compound & symmetry & method & result \\
\hline
ordered Zr$_{0.5}$Ti$_{0.5}$RhSb & No. 6 & HSE06 & calculated band gap 1.49 eV \\
Li4Cu3AcF12 & Im-3 & r2SCAN+U & color coordinate L* 29; a* value 0.00; CIELAB yellow-blue coordinate b* -1; C* 1 \\
SrVO3 & P4/mbm & r2SCAN+U shifted to the HSE06 gap & calculated absorption edge offset above E$_{g}$ 1.19 eV; photon energy at which the direct absorption coefficient reaches 10 μm⁻¹ 2.73 eV; optical absorption coefficient for vertical transitions at a wavelength of 589 nm 0.050 per μm; limiting efficiency of a 0.5-micrometre-thick solar cell based on the direct absorption spectrum 6.0 % \\
V$_{4}$Ni$_{2}$O$_{9}$ & No. 9 & r2SCAN+U & enthalpy of formation -2.14 eV per atom \\
RhS$_{2}$O$_{6}$F$_{2}$ & No. 2 & r2SCAN+rVV10 & C$_{24}$ -8.4 GPa; C$_{25}$ -2.9 GPa; C$_{26}$ 1.9 GPa; C$_{34}$ 4.1 GPa; C$_{35}$ -2.6 GPa; C$_{36}$ -0.3 GPa \\
Hf2Rh2In & P4/mbm & r2SCAN & average Bader volume per Hf atom 13.7 Å³; average Bader volume per Rh atom 21.3 Å³; average Bader volume per In atom 21.8 Å³ \\
Ni8Si2Sb & C2/m & r2SCAN & volume 11.6 Å³/atom \\
AlCoSc & No. 62 & r2SCAN & mean net atomic charge of Sc from Bader analysis 1.48 e; mean net atomic charge of Co from Bader analysis -2.40 e; mean net atomic charge of Al from Bader analysis 0.93 e \\
MnPd2Ag & P4/mmm & r2SCAN & unscreened free-carrier plasma energy ħω_p 4.07 eV; LSPR quality factor −ε′/ε″ (λ = 633 nm) 0.21; solar absorptance of an opaque sample 37 %; T$_{vis}$ of a 10 nm film 18 %; width of the hyperbolic region 0.00 eV; avg. Im ε$_{inter}$ for λ from 800 to 2500 nm 44 \\
C34H28CoN4O10 & P-1 & r2SCAN+rVV10 & m$_{e}$* along b 2.2 m0 \\
UPbK$_{2}$O$_{6}$ & No. 225 & r2SCAN & EFG V$_{zz}$ (K) 0.00 ×10²¹ V/m²; EFG V$_{zz}$ (Pb) 0.00 ×10²¹ V/m²; EFG V$_{zz}$ (U) 0.00 ×10²¹ V/m²; EFG V$_{zz}$ (O) 8.22 ×10²¹ V/m²; EFG asymmetry parameter η at the O site 0.00; abs(C$_{Q}$) for O 5.09 MHz \\
Li4Ni3Fe3Sn2O16 & Cm & r2SCAN+U & total m$_{s}$ (with SOC) 12.00 μB per formula unit \\